Calculated properties

According to r2SCAN, the yttrium gold oxide YAuO3 (Pbcm) has an energy separation ΔE to the next valence band of 0.00 eV.
According to r2SCAN, Sc2BaGe3O10 (P21/m) has an energy separation ΔE to the next valence band of 0.00 eV.